r²SCAN predicts that Tb₃OsO₇ [Cmcm] has a K/μ of 1.77, a longitudinal speed of sound of 5.50 km s⁻¹, a transverse acoustic velocity of 3.12 km s⁻¹, an average sound velocity of 3.47 km s⁻¹, a Debye temperature θD of 441 K and a minimal lattice thermal conductivity (k_min) of 1.2 W/mK.
r²SCAN+rVV10 gives YScTe2 [R-3m] a volume-normalized absorption cross section of a small nanosphere in water (400–700 nm) of 24 μm²/μm³ and a volume-normalized absorption cross section of a small nanosphere in water (700–1350 nm) of 17 μm²/μm³.
r²SCAN+rVV10 predicts that Cs₃Ca₂PuCl₉ [P3̄m1] has a mean atomic volume of 32.2 Å³ per atom.
HSE gives NaGaPo₂ [I4/mcm] a calculated band gap of 0.30 eV.
r²SCAN predicts that Mo₃PtGaN [P2₁3] has an elastic modulus c11 of 405 GPa, an elastic modulus c12 of 210 GPa and an elastic modulus c44 of 125 GPa.
r²SCAN predicts that TiCrIrAl [F4̄3m] has a L* value of 77, an a* value of 2, a CIELAB b* of 3 and a C* value in CIELAB color space of 4.
r²SCAN predicts that La₂Co₂O₃Se₂ [I4/mmm] has a me* in the ab plane of 5.7 m_e.
r²SCAN+U gives Fe₅V(PO₄)₆ [P1] a ΔHf of -2.23 eV atom⁻¹.
r²SCAN gives Ta₂O₅ [Cmcm] an elastic modulus c44 of 25.7 GPa, an elastic modulus c55 of 13.5 GPa and an elastic modulus c66 of 58.9 GPa.
r²SCAN shifted to the HSE06 gap predicts that K₂VO₂F₃ [Pnma] has a long-wavelength refractive index of 1.68, a clamped-ion dielectric permittivity ε(∞) of 2.83, an index of refraction n for 589 nm light of 1.71, a long-wavelength Δn of 0.240, a birefringence at a wavelength of 589 nm of 0.269 and an Abbe number Vd of 33.
r²SCAN gives Ag₃SeS [C2/m] a density of states at the Fermi energy of 0.33 per eV per atom.
r²SCAN predicts that Ta₄GeSiC₂ [P6̄m2] has a ΔHf of -0.55 eV atom⁻¹.
r²SCAN predicts that SrMg₂Pd₃ [P6/mmm] has a L* value of 81, an a* value of 8, a CIELAB b* of 3 and a C* value in CIELAB color space of 8.
r²SCAN predicts that CePdIn₅ [P4/mmm] has a resistivity × MFP, worst axis of 23.2 ×10⁻¹⁶ Ω m².
r²SCAN gives Cu9Se8 [P1] a density of states at the Fermi energy of 0.75 per eV per atom.
r²SCAN+rVV10 predicts that C17H9Cl2NO3Zn [P-1] has a mean net atomic charge of N from Bader analysis of -1.35 e, a mean net atomic charge of H from Bader analysis of 0.11 e, a mean net atomic charge of Zn from Bader analysis of 1.23 e, a mean net atomic charge of C from Bader analysis of 0.23 e, a mean net atomic charge of O from Bader analysis of -1.14 e and a mean net atomic charge of Cl from Bader analysis of -0.67 e.
r²SCAN predicts that Zr₂CoRu₅B₂ [P4/mbm] has a site-resolved magnetic moment (Zr) of -0.05 Bohr magnetons and a site-resolved magnetic moment (Co) of 2.25 Bohr magnetons.
r²SCAN predicts that La12Cu10O31 [C2] has a mean net atomic charge of La from Bader analysis of 2.14 e, a mean net atomic charge of Cu from Bader analysis of 1.16 e and a mean net atomic charge of O from Bader analysis of -1.20 e.
r²SCAN gives HoOsB₂ [Pnma] an unscreened free-carrier plasma energy ħω_p of 2.00 eV, a smallest principal value of unscreened ħω_p of 1.76 eV, a lowest plasmon energy of 20.78 eV, a solar absorptance of an opaque sample of 52 %, a daylight transmittance of a 10 nm film of 24 % and a hyperbolic window width of 0.00 eV.
r²SCAN + SOC gives C₆H₆Li₂O₆ [C2/m] a valence-band spin-splitting energy of 0.00 meV, a k-linear spin-splitting coefficient of the valence band of 0.00 eV Å, a conduction band spin-splitting energy of 0.00 meV and a CB spin-splitting coefficient α of 0.00 eV Å.
r²SCAN gives Mn₂VSn [Fm3̄m] a site-resolved magnetic moment (Mn) of 3.71 Bohr magnetons and a site-resolved magnetic moment (V) of -2.18 Bohr magnetons.
r²SCAN gives Cu₄TiSe₄ [I4̄2m] a copper 3d occupation number per atom of 9.7, a normalized first moment of the occupied Cu 3d projected density of states about the VBM of -2.05 eV, a titanium 3d occupation number per atom of 2.9, a normalized first moment of the occupied Ti 3d projected density of states about the VBM of -2.44 eV, a selenium 4p occupation number per atom of 4.8 and a normalized first moment of the occupied Se 4p projected density of states about the VBM of -3.63 eV.
r²SCAN+rVV10 predicts that AgSnTeSe₄ [Imma] has an Ag-site Vzz of 3.31 ×10²¹ V/m², a η of the EFG at Ag of 0.82, a Sn-site Vzz of -2.10 ×10²¹ V/m², a η of the EFG at Sn of 0.72, a Te-site Vzz of -24.2 ×10²¹ V/m² and a η of the EFG at Te of 0.36.
r²SCAN+rVV10 predicts that TlHgNbBr₆ [P3̄1c] has an E_above_hull of 113 meV/atom, an atomisation energy per atom of 2.89 eV atom⁻¹, a density of 5.16 g/cc and an E_form (SOC) of -0.780 eV atom⁻¹.
r²SCAN gives CaMg₂CuAu₄ [R3̄m] a Fermi-level DOS projected onto Ca 3d orbitals (per eV per Ca atom) of 0.35, a Fermi-level DOS projected onto Cu 3d orbitals (per eV per Cu atom) of 0.082 and a Fermi-level DOS projected onto Au 5d orbitals (per eV per Au atom) of 0.041.
r²SCAN+rVV10 gives Li₂NpSbTe₄ [P2/m] a mean atomic volume of 29.0 Å³ per atom.
HSE predicts that BaGeF₆ [R3̄] has a calculated band gap of 8.71 eV.
r²SCAN gives YSbS [I4/mmm] an Y-site Vzz of -2.59 ×10²¹ V/m², a η of the EFG at Y of 0.00, a Sb-site Vzz of -34.6 ×10²¹ V/m², a η of the EFG at Sb of 0.05, an unsigned quadrupole coupling constant (QCC) of Sb of 454 MHz and a Sb NQR frequency ν_NQR (highest line) of 136 MHz.
r²SCAN gives Y₂RhZn₃ [Cm] a resistivity × MFP, worst axis of 27.8 ×10⁻¹⁶ Ω m².
r²SCAN gives La₄CeTh₃N₈ [R3̄m] a nitrogen 2p occupation number per atom of 3.9 and an occupied N 2p band centre relative to EF of -2.94 eV.
r²SCAN predicts that Y₂MgC [P6₃/mmc] has a volume-normalized absorption cross section of a small nanosphere in water (400–700 nm) of 28 μm²/μm³ and a volume-normalized absorption cross section of a small nanosphere in water (700–1350 nm) of 8.1 μm²/μm³.
r²SCAN predicts that NiCu3Al4 [P4/mmm] has a L* value of 86, an a* value of -2, a CIELAB b* of 1 and a C* value in CIELAB color space of 2.